Computed values

| Crystal | Symmetry | Method | Result | experimental value |
|---|---|---|---|---|
| Be2Gd2MgO10Si2 | P21/c | an estimate of Ce³⁺'s light (r2SCAN+U ΔSCF and a learned potential's force constants, scaled to measurement) | estimated Ce³⁺ 5d–4f photoluminescence (PL) energy 3.16 eV | - |
| O4UY | I41/amd | DFT (r2SCAN) | formation enthalpy -3.76 eV atom⁻¹ | - |
| orthorhombic germanium monoselenide | - | an optimally tuned hybrid with spin-orbit coupling | calculated band gap 1.41 eV | band gap = 1.08 eV (indirect) |
| In2V2O7 | Fd-3m | hybrid DFT (HSE06) | calculated band gap 1.94 eV | - |